Compound, Symmetry, Functional, Result
Cu2 Ga1 La1 Sn1, "P4/nmm, #129", r²SCAN, mean Bader basin volume (La) 22.6 Å³; mean Bader basin volume (Cu) 16.8 Å³; mean Bader basin volume (Ga) 18.4 Å³; mean Bader basin volume (Sn) 24.7 Å³
Mg1 O3 Pd1, "R3c, #161", r²SCAN, mean Bader basin volume (Mg) 4.5 Å³; mean Bader basin volume (Pd) 11.3 Å³; mean Bader basin volume (O) 12.0 Å³
Sc4Ru2PdGa, R-3m, r²SCAN, mean Bader basin volume (Sc) 10.5 Å³; mean Bader basin volume (Ru) 25.4 Å³; mean Bader basin volume (Pd) 23.1 Å³; mean Bader basin volume (Ga) 21.1 Å³
Ga2 Ir7 La3, "R-3m, #166", r²SCAN, mean Bader basin volume (La) 19.2 Å³; mean Bader basin volume (Ir) 19.8 Å³; mean Bader basin volume (Ga) 12.0 Å³
Cs1 Cu2 Rb1 Se4 Zr1, "P2, #3", r²SCAN+rVV10, mean Bader basin volume (Cs) 35.0 Å³; mean Bader basin volume (Rb) 28.1 Å³; mean Bader basin volume (Cu) 15.8 Å³; mean Bader basin volume (Zr) 14.7 Å³; mean Bader basin volume (Se) 34.0 Å³
Cs1 P2 S7 Sc1, "C2, #5", r²SCAN+rVV10, mean Bader basin volume (Cs) 37.4 Å³; mean Bader basin volume (Sc) 10.2 Å³; mean Bader basin volume (P) 10.1 Å³; mean Bader basin volume (S) 30.5 Å³
C9H5F3Hg, "P212121, #19", r²SCAN+rVV10, mean Bader basin volume (Hg) 27.2 Å³; mean Bader basin volume (C) 11.6 Å³; mean Bader basin volume (H) 6.6 Å³; mean Bader basin volume (F) 15.0 Å³
Cd1 O3 Si1, "P21/c, #14", r²SCAN, mean Bader basin volume (Cd) 14.8 Å³; mean Bader basin volume (Si) 2.8 Å³; mean Bader basin volume (O) 15.3 Å³
Mg8Pt4B, Fd-3m, r²SCAN, mean Bader basin volume (Mg) 6.9 Å³; mean Bader basin volume (Pt) 41.7 Å³; mean Bader basin volume (B) 7.6 Å³
Pu5Ir3, I4/mcm, r²SCAN, mean Bader basin volume (Pu) 20.7 Å³; mean Bader basin volume (Ir) 25.4 Å³
Au1 H2 Rb1, "I4/mcm, #140", r²SCAN, mean Bader basin volume (Rb) 27.0 Å³; mean Bader basin volume (Au) 33.2 Å³; mean Bader basin volume (H) 9.0 Å³
Ca2 O2 P3 Sc4, "I4/mmm, #139", r²SCAN, mean Bader basin volume (Ca) 14.1 Å³; mean Bader basin volume (Sc) 10.7 Å³; mean Bader basin volume (P) 33.1 Å³; mean Bader basin volume (O) 13.1 Å³